DFT results

monoclinic Sc8RuCu2 in C2/m by r²SCAN → plasma energy 1.24 eV, square root of the mean-square Fermi velocity 1.77 ×10⁵ m/s, product of electrical resistivity ρ and carrier mean free path λ 62.9 ×10⁻¹⁶ Ω m², smallest intraband plasma frequency 1.03 eV, largest intraband plasma frequency 1.38 eV, electrical resistivity times electron mean free path (ρ·λ) for transport along the best axis 47.9 ×10⁻¹⁶ Ω m²